C3 Cr4 N1 Ti4 [I4mm] was studied in DFT-HSE06, where its volume equals 10.5 Å³/atom.